1. Sc3GaO6 (space group R3, rhombohedral), 20 GPa: DFT-PBEsol a 5.140 angstrom, c 13.89 angstrom, theoretical density 4.710 g/cc, mean nearest-neighbor separation 1.932 angstrom, shortest O–neighbor distance in the first coordination shell 1.861 angstrom, largest O–ligand distance in the first coordination shell 2.251 angstrom
2. La2ScAlO6 (space group P4/mmm, tetragonal): DFT-PBEsol a 3.927 angstrom, c 7.727 angstrom, theoretical density 6.211 g/cc, mean nearest-neighbor separation 2.069 angstrom, shortest La–neighbor distance in the first coordination shell 2.712 angstrom, largest La–ligand distance in the first coordination shell 2.798 angstrom
3. ZnO (space group F-43m, cubic): DFT-PBEsol a 4.559 angstrom, theoretical density 5.706 g/cc, mean nearest-neighbor separation 1.974 angstrom, closest interatomic contact involving zinc 1.974 angstrom; vs observed: a = 4.463 Å (zinc blende); ZnO (hexagonal (6mm), P63mc): density = 5.68 g/cm³ (single crystal)
4. Pb2GaSbO6 (space group P4/mmm, tetragonal), uniaxial [110] strain of +0.75%: DFT-PBEsol a 3.967 angstrom, c 7.990 angstrom, theoretical density 9.271 g/cc, mean nearest-neighbor separation 2.111 angstrom, shortest Ga–neighbor distance in the first coordination shell 1.983 angstrom, largest Ga–ligand distance in the first coordination shell 2.029 angstrom
5. Si3C2Ge (space group Cmc21, orthorhombic): DFT-PBE a 3.228 angstrom, b-axis lattice constant 17.80 angstrom, c 5.582 angstrom, theoretical density 3.747 g/cc, mean nearest-neighbor separation 1.997 angstrom
6. HfTiSiGeTe8, 2D form: DFT-PBE a 3.957 angstrom, b-axis lattice constant 10.92 angstrom, mean nearest-neighbor separation 2.713 angstrom, vertical height h between the lowest and highest atoms 7.268 angstrom
7. Si5C3Ge2 (space group Imm2, orthorhombic), 1.5 GPa: DFT (LDA) a 3.086 angstrom, b-axis lattice constant 3.585 angstrom, c 25.35 angstrom, theoretical density 3.809 g/cc, mean nearest-neighbor separation 2.001 angstrom, shortest C–neighbor distance in the first coordination shell 1.845 angstrom
8. HfGeSi2O8 (space group I-4m2, tetragonal), -1% equibiaxial strain in (001): DFT-PBEsol a 6.329 angstrom, c 6.041 angstrom, theoretical density 5.973 g/cc, mean nearest-neighbor separation 1.702 angstrom, shortest Hf–neighbor distance in the first coordination shell 2.032 angstrom, largest Hf–ligand distance in the first coordination shell 2.268 angstrom
9. Al4SiO8 (space group C2/m, monoclinic), 1.5 GPa: DFT-r2SCAN a 11.72 angstrom, b-axis lattice constant 2.850 angstrom, c 9.018 angstrom, theoretical density 3.578 g/cc, mean nearest-neighbor separation 1.759 angstrom, average distance from the Al site to its first coordination shell 1.846 angstrom; vs observed: Al4.8Si1.2O9.6 (alloy, mullite, Pbam) at ambient pressure: density = 3.12 g/cm³ (single crystal, X-ray density)
10. Mn2Fe3Ni7 (space group Fmmm, orthorhombic), -1% equibiaxial strain in (001): DFT-PBEsol a 4.914 angstrom, b-axis lattice constant 6.929 angstrom, c 15.11 angstrom, theoretical density 8.887 g/cc, mean nearest-neighbor separation 2.452 angstrom, shortest Mn–neighbor distance in the first coordination shell 2.458 angstrom
11. Bi5AsSe3Te3 (space group P3m1, trigonal), +3% equibiaxial strain in (0001): PBE+D3(BJ) a 4.370 angstrom, c 22.10 angstrom, theoretical density 7.902 g/cc, mean nearest-neighbor separation 2.991 angstrom, shortest Se–neighbor distance in the first coordination shell 2.798 angstrom, largest Se–ligand distance in the first coordination shell 3.117 angstrom
12. InAlGa2O6 (space group Cm, monoclinic), uniaxial [100] strain of +1.2%: DFT-r2SCAN a 11.57 angstrom, b-axis lattice constant 3.051 angstrom, c 6.337 angstrom, theoretical density 5.831 g/cc, mean nearest-neighbor separation 1.886 angstrom, shortest In–neighbor distance in the first coordination shell 2.015 angstrom
13. zinc-blende AlSb: DFT (LDA) a 6.129 angstrom, theoretical density 4.290 g/cc, mean nearest-neighbor separation 2.654 angstrom, shortest Al–neighbor distance in the first coordination shell 2.654 angstrom, largest Al–ligand distance in the first coordination shell 2.654 angstrom; vs observed: a = 6.135 Å (zinc blende), density = 4.26 g/cm³ (300 K)
14. K3TaNb2O9 (space group Cm, monoclinic), +3% equibiaxial strain in (001): DFT-PBEsol a 5.818 angstrom, b-axis lattice constant 17.44 angstrom, c 3.923 angstrom, theoretical density 5.238 g/cc, mean nearest-neighbor separation 2.070 angstrom, shortest O–neighbor distance in the first coordination shell 1.870 angstrom
15. AlGaAs2 (space group P-4m2, tetragonal): DFT-PBEsol a 4.015 angstrom, c 16.98 angstrom, theoretical density 4.488 g/cc, mean nearest-neighbor separation 2.455 angstrom, shortest Ga–neighbor distance in the first coordination shell 2.453 angstrom, largest Ga–ligand distance in the first coordination shell 2.456 angstrom
16. Cu2CoVF7 (space group Imma, orthorhombic): PBE+U a 7.573 angstrom, b-axis lattice constant 10.67 angstrom, c 7.101 angstrom
17. SrPbCuO3 (space group Imm2, orthorhombic), 2.5 GPa: DFT-PBEsol a 3.473 angstrom, b-axis lattice constant 3.910 angstrom, c 12.57 angstrom, theoretical density 7.907 g/cc, mean nearest-neighbor separation 2.118 angstrom
18. Ga3ScO6 (space group R3), R3 order with 50% unlike pairs: DFT-PBEsol a 5.084 angstrom, c 13.66 angstrom, theoretical density 5.702 g/cc, mean nearest-neighbor separation 1.946 angstrom
19. YGaAl4N6 (space group Cm), +1% biaxial strain in the (001) plane: DFT-PBE a 17.24 angstrom, b-axis lattice constant 3.278 angstrom, c 5.139 angstrom, theoretical density 4.010 g/cc, mean nearest-neighbor separation 1.933 angstrom, shortest Y–neighbor distance in the first coordination shell 2.150 angstrom
20. Si3CO8 (space group C2, monoclinic): DFT-PBEsol a 6.569 angstrom, b-axis lattice constant 6.560 angstrom, c 6.519 angstrom, theoretical density 2.651 g/cc, mean nearest-neighbor separation 1.522 angstrom, β angle of the conventional unit cell 90.32 degrees
21. KRbSn2O3 (space group R-3m, rhombohedral): DFT (LDA) a 5.948 angstrom, c 14.27 angstrom, theoretical density 4.673 g/cc, mean nearest-neighbor separation 2.293 angstrom, shortest K–neighbor distance in the first coordination shell 2.974 angstrom, largest K–ligand distance in the first coordination shell 2.974 angstrom
22. RbVRe2O8 (space group P-3m1, trigonal): PBE+U a 5.857 angstrom, c 7.742 angstrom
23. TaV4WC6 (space group P-6, hexagonal): DFT-r2SCAN a 5.010 angstrom, c 5.450 angstrom, theoretical density 8.979 g/cc, mean nearest-neighbor separation 2.139 angstrom, shortest W–neighbor distance in the first coordination shell 2.139 angstrom, largest W–ligand distance in the first coordination shell 2.139 angstrom
24. La2Ni5Cu5 (space group Amm2, orthorhombic): DFT-PBE a 8.125 angstrom, b-axis lattice constant 5.083 angstrom, c 8.752 angstrom, theoretical density 8.168 g/cc, mean nearest-neighbor separation 2.552 angstrom, shortest Ni–neighbor distance in the first coordination shell 2.452 angstrom
25. BaMnPAs (space group I4/mmm), at 0.5 GPa: DFT-PBEsol a 3.905 angstrom, c 23.04 angstrom, theoretical density 5.638 g/cc, mean nearest-neighbor separation 2.680 angstrom, shortest Mn–neighbor distance in the first coordination shell 2.330 angstrom, largest Mn–ligand distance in the first coordination shell 2.330 angstrom
26. A7 Sb, -1.2% equibiaxial strain in (0001): DFT-PBEsol a 4.272 angstrom, c 11.19 angstrom, theoretical density 6.857 g/cc, mean nearest-neighbor separation 2.922 angstrom, shortest Sb–neighbor distance in the first coordination shell 2.922 angstrom, largest Sb–ligand distance in the first coordination shell 3.281 angstrom; vs observed: unstrained Sb (R-3m): density = 6.69 g/cm³ (300 K); unstrained Sb (trigonal, R-3m): a = 4.307, c = 11.273 Å
27. TiNb2N3 (space group C2/m, monoclinic), ordered C2/m structure: DFT-PBE a 5.344 angstrom, b-axis lattice constant 9.242 angstrom, c 5.351 angstrom, theoretical density 7.336 g/cc, mean nearest-neighbor separation 2.144 angstrom, β angle of the conventional unit cell 109.2 degrees
28. Li2PbNAs (space group P4/mmm, tetragonal), -1% equibiaxial strain in (001): DFT-PBE a 4.124 angstrom, c 4.756 angstrom, theoretical density 6.363 g/cc, mean nearest-neighbor separation 2.296 angstrom, shortest Pb–neighbor distance in the first coordination shell 2.378 angstrom, largest Pb–ligand distance in the first coordination shell 2.378 angstrom
29. HfSiC2 (space group P63mc), +1.5% uniaxial strain along [11-20]: DFT-PBEsol a 3.350 angstrom, c 10.66 angstrom, theoretical density 7.332 g/cc, mean nearest-neighbor separation 1.943 angstrom, shortest Si–neighbor distance in the first coordination shell 1.851 angstrom, largest Si–ligand distance in the first coordination shell 2.017 angstrom
30. Ge2As2Te5 (space group P-3m1, trigonal), -2.4% equibiaxial strain in (0001): rev-vdW-DF2 a 4.053 angstrom, c 17.11 angstrom, theoretical density 6.366 g/cc, mean nearest-neighbor separation 2.888 angstrom, shortest Te–neighbor distance in the first coordination shell 2.830 angstrom, largest Te–ligand distance in the first coordination shell 3.008 angstrom; vs observed: unstrained Ge2As2Te5 (trigonal, P-3m1): a = 4.084, c = 17.01 Å, density = 6.3 g/cm³ (X-ray density)
31. Pb2HfSnO6 (space group P4mm, tetragonal): DFT-PBEsol a 4.105 angstrom, c 8.237 angstrom, theoretical density 9.663 g/cc, mean nearest-neighbor separation 2.138 angstrom, shortest Sn–neighbor distance in the first coordination shell 1.996 angstrom, largest Sn–ligand distance in the first coordination shell 2.105 angstrom
32. Si8C7Ge (space group P3m1, trigonal), 4 GPa: rev-vdW-DF2 a 3.045 angstrom, c 22.96 angstrom, theoretical density 3.436 g/cc, mean nearest-neighbor separation 1.910 angstrom, shortest Ge–neighbor distance in the first coordination shell 2.485 angstrom, largest Ge–ligand distance in the first coordination shell 2.485 angstrom